Computed values

Ir-on-Ir(100) thermal ALD with an Ir(EtCp)(1,3-cyclohexadiene) half-cycle followed by the CH<sub>3</sub>OH half-cycle, doses: 10 Pa for 2 s then 100 Pa for 10 s, with 5 s purges, chd: 1,3-cyclohexadiene; a mean-field microkinetic model on optB88-vdW//rev-vdW-DF2 (worse than guessing on published processes) (remark: this model missed its lab check; the model has no sink for the precursor's carbon, so any that stays limits growth; no growth of Ir, with solid C favoured; that may be false, as this functional puts deposition too far uphill); net Ir loading per cycle at T = 100 °C 0.00 atoms/nm²; net Ir loading per cycle at T = 200 °C 0.00 atoms/nm²; net Ir loading per cycle at T = 300 °C 0.00 atoms/nm²; net Ir loading per cycle at T = 400 °C 0.00 atoms/nm²
bare CoSi2(111), ending in a Si-Co-Si trilayer, ordered monolayer of the thiol C12H26S (R-SH → RS* + ½ H2, R = dodecyl), 4.1 molecules per nm², 2 per cell; rev-vdW-DF2; N<sub>gauche</sub> in the tails 0 per cell; mean molecule–substrate bond count 2 per molecule; average S–Si bond length (molecule–surface) 2.21 angstrom; average S–Co bond length (molecule–surface) 2.34 angstrom